Simulation summary

- H3GaNF3 (Aem2), +2.25% biaxial strain in the (010) plane: HSE06@PBE calculated Eg^dir 7.596 eV
- Sn2Hg2SeTe3 (I4/mmm): PET-OMAD-S (machine-learned potential) min. optical phonon freq. at Γ (imag. as negative) -53.18 cm^-1
- TaRu4Al3 (P4/mmm): PET-OMAD-S (machine-learned potential) bulk modulus B 217 GPa
- LiLa2FeO6 (No. 148), -1% equibiaxial strain in (11-20): r²SCAN (remark: not the ground state) magnetic moment per atom 0.3 μB/atom
- Ba2ZnAsSb (No. 36): HSE calculated Eg^dir 1.170 eV
- BaLuCuFeO5 (No. 99), uniaxial strain ε = -0.75% along [110]: HSE (remark: not the ground state) magnetic moment per atom 0.6 μB/atom
- Ta4AlW5 (No. 123), +2.4% equibiaxial strain in (100): r²SCAN unit-cell parameter c 15.76 Å, crystallographic density Dx 16.39 g cm⁻³, mean nearest-neighbour distance 2.789 Å, shortest Al–X distance (X in the first shell) 2.701 Å, maximum first-shell bond length around aluminum 3.356 Å, strain along the (100) plane normal -2.360 %
- C4H4GaI3N2 (P-1), -2.4% biaxial strain in the (010) plane: HISS+SOC calculated Eg^dir 3.519 eV
- SrCuSF (No. 129), uniaxial strain ε = -3.6% along [001]: PBEsol+D3(BJ) conduction-band effective mass 0.34 m0
- NbVMo4 (No. 11): PET-OMAD-S (machine-learned potential) average volume per atom 15 A^3/atom
- RbBaHgBi (F-43m): GGA-PBEsol harmonic average of the effective mass of holes over crystal directions 0.373 m0, Hill-averaged shear modulus GH 14.03 GPa, VRH-averaged elastic modulus E 34.97 GPa, elastic stiffness coefficient c11 37.07 GPa, elastic stiffness coefficient c12 15.90 GPa
- InSbO2 (R-3m): GGA-PBEsol average volume per atom 16 A^3/atom